Computed values

r2SCAN gives C₃SnTi₄ in P6₃/mmc, #194 a ρ_calc of 5.76 g/cm3, a formation energy with respect to competing phases of 1 meV/atom, a cohesive energy (E_coh) of 6.52 eV/atom and a DOS at EF of 0.33 per eV per atom.